Calculated properties

Compound; Symmetry; Method; Remark; Excess enthalpy over a mechanical mixture of P2/m Ge3SiO8 and P2/m Zr3SiO8 [meV per atom]
ordered ZrGe0.5Si0.5O4; P2/m, monoclinic; DFT (PBEsol); doubtful: the cell and its end members may not have kept one structure; 53.85
ZrGe2SiO8; Pm; DFT (PBEsol); doubtful: the cell and its end members may not have kept one structure; 43.86